First-principles data

silicon carbide (SiC) in P3m1 by PW91 (remark: doubtful: it includes the strain energy of another functional's geometry) → formation energy 0.52 eV per atom; vs lab value: SiC (phase not stated): formation enthalpy -65.3 kJ/mol (298 K)
HfSn2S2Se4 in P3m1 by rev-vdW-DF2 → formation energy -0.73 eV per atom
Cd2Fe2OF6 in Fd-3m by PBE+U → formation energy -2.35 eV per atom
Ga3B5N6P2 in P3m1 by r2SCAN+rVV10 → formation energy 0.09 eV per atom
LiB in P63/mmc by DFT (r2SCAN) → formation energy -0.23 eV per atom
Al4PAs3 in R3m by AM05 → formation energy -0.42 eV per atom
Sr2Dy2V4O11 in Cmmm by PBE+U → formation energy -2.95 eV per atom
WMoN2 in C2/m by MACE-MPA-0 (machine-learned potential) → formation energy -0.30 eV per atom